Computed values

According to SCAN, Pb_Bi (site 1 of 2) in ScBi₂GaO₆ (R3) (substitution level 1/8) has a net spin magnetization integrated over the cell of 1.001 Bohr magnetons and a largest on-site spin moment of 0.191 Bohr magnetons. At the DFT (LDA) level, V_Ge× in ordered MgGe₀.₅Si₀.₅O₃ (R3) (40 atoms/cell) shows a net spin magnetization integrated over the cell of 4 Bohr magnetons and a largest on-site spin moment of 0.594 Bohr magnetons. At the PBE+D3(BJ) level, Sb_Mo in ordered W₀.₅Mo₀.₅S₂ (P6̄m2) (+2.25% equibiaxial strain parallel to (0001), Sb doping level 11.1%) (remark: doubtful) shows a net spin magnetization integrated over the cell of 0.356 Bohr magnetons and a largest on-site spin moment of 0.031 Bohr magnetons. According to HSEsol, substitutional vanadium on the Mo site in β-molybdenum disilicide (16.7% V substitution) (remark: doubtful) has a net spin magnetization integrated over the cell of 0.979 Bohr magnetons. At the DFT-PBEsol level, Mg_In in InScGaAlO₆ (R3) (substitution level 1/4) shows a net spin magnetization integrated over the cell of 0.998 Bohr magnetons and a largest on-site spin moment of 0.078 Bohr magnetons. At the DFT-PBEsol level, In substituting for Si in Ge3SiO8 (P2/m) (1 in 4) (remark: doubtful) shows a net spin magnetization integrated over the cell of 0.284 Bohr magnetons and a largest on-site spin moment of 0.026 Bohr magnetons. According to DFT-HSE06, a neutral Cd-on-Te antisite in CdZnSeTe (P3m1) (36-atom cell) (remark: doubtful) has a net spin magnetization integrated over the cell of 0.000 Bohr magnetons. According to WC, a neutral Al-on-Co antisite in CoAl2O4 (Fd-3m) (56-atom cell) (remark: doubtful: the moment doesn't fit the electron count, so bands are partly filled on this k-mesh) has a net spin magnetization integrated over the cell of 2.993 Bohr magnetons and a largest on-site spin moment of 2.490 Bohr magnetons. At the DFT-r2SCAN level, P_S (next to 1 Ca and 3 Cd) in ordered Cd₀.₅Hg₀.₅CaS₂ (P3m1) (6.25% P substitution) shows a net spin magnetization integrated over the cell of 1 Bohr magnetons and a largest on-site spin moment of 0.461 Bohr magnetons. According to DFT-PBEsol, a neutral F vacancy in Mg2LaTe3F (P-6m2) (under +1.6% of biaxial strain in the (0001) plane (on the ordered crystal's own axes), 28-atom cell) (remark: doubtful: the moment doesn't fit the electron count, so bands are partly filled on this k-mesh) has a net spin magnetization integrated over the cell of 0.799 Bohr magnetons and a largest on-site spin moment of 0.088 Bohr magnetons. At the DFT-PBEsol level, As_Te (next to 1 Cd and 3 Hg) in Cd₂HgSTe₂ (P3m1) (substitution level 1/8) (remark: doubtful: the moment doesn't fit the electron count, so bands are partly filled on this k-mesh) shows a net spin magnetization integrated over the cell of 0.532 Bohr magnetons and a largest on-site spin moment of 0.063 Bohr magnetons. According to AM05, In_Cd in thiogallate-type cadmium thioaluminate (substitution level 1/5) has a net spin magnetization integrated over the cell of 0.925 Bohr magnetons and a largest on-site spin moment of 0.260 Bohr magnetons. According to r2SCAN+D3(BJ), Bi_Te in ordered GaTe₀.₅Se₀.₅ (P6̄m2) (substitution level 1/8) (remark: doubtful) has a net spin magnetization integrated over the cell of 0.451 Bohr magnetons and a largest on-site spin moment of 0.085 Bohr magnetons. According to DFT-PBEsol, a neutral B vacancy (4-fold site) in α-BiB3O6 (C2) (30-atom cell) has a net spin magnetization integrated over the cell of 3 Bohr magnetons and a largest on-site spin moment of 0.611 Bohr magnetons. At the DFT-PBE level, V_Ga× (site 1 of 2) in ordered Ga₀.₅Al₀.₅N (P3m1) (32 atoms/cell) (remark: doubtful: the moment doesn't fit the electron count, so bands are partly filled on this k-mesh) shows a net spin magnetization integrated over the cell of 2.794 Bohr magnetons and a largest on-site spin moment of 0.237 Bohr magnetons. According to DFT-PBEsol, Zn substituting for Al (site 3 of 6) in Al2PAs (P3m1) (1 in 24) (remark: doubtful: the moment doesn't fit the electron count, so bands are partly filled on this k-mesh) has a net spin magnetization integrated over the cell of 0.555 Bohr magnetons and a largest on-site spin moment of 0.056 Bohr magnetons. At the DFT-r2SCAN level, Li_Be in β-beryllia (substitution level 1/16) shows a net spin magnetization integrated over the cell of 1 Bohr magnetons and a largest on-site spin moment of 0.188 Bohr magnetons. According to DFT (LDA), V_N× (site 2 of 8) in ordered ZnSi₀.₇₅Ge₀.₂₅N₂ (P1) (32 atoms/cell) has a net spin magnetization integrated over the cell of 0.998 Bohr magnetons and a largest on-site spin moment of 0.272 Bohr magnetons. At the DFT (LDA) level, V_Br× in a sheet of TiPBr (36 atoms/cell) (remark: doubtful) shows a net spin magnetization integrated over the cell of 0.500 Bohr magnetons and a largest on-site spin moment of 0.052 Bohr magnetons. According to PBE+D3, Gaᵢ× in Ga₂AlN₃ (P3m1) (36 atoms/cell) has a net spin magnetization integrated over the cell of 1 Bohr magnetons and a largest on-site spin moment of 0.170 Bohr magnetons. According to AM05, a neutral Pb interstitial in rock-salt PbSe (Fm-3m) (32-atom cell) (remark: doubtful) has a net spin magnetization integrated over the cell of 0.500 Bohr magnetons and a largest on-site spin moment of 0.028 Bohr magnetons. According to DFT-PBE, N_S in PdSeS (P2₁/c) (substitution level 1/8) (remark: doubtful: the moment doesn't fit the electron count, so bands are partly filled on this k-mesh) has a net spin magnetization integrated over the cell of 0.734 Bohr magnetons and a largest on-site spin moment of 0.397 Bohr magnetons. According to PBEsol+U, Al_Ti in ordered Zr₀.₅Ti₀.₅O₂ (Pmn2₁) (substitution level 1/4) has a net spin magnetization integrated over the cell of 1 Bohr magnetons and a largest on-site spin moment of 0.204 Bohr magnetons. According to r2SCAN+D3(BJ)-ATM, Cu_Zn (site 2 of 2) in ordered ZnIn₀.₅Al₁.₅O₄ (Cm) (substitution level 1/4) has a net spin magnetization integrated over the cell of 1 Bohr magnetons and a largest on-site spin moment of 0.663 Bohr magnetons.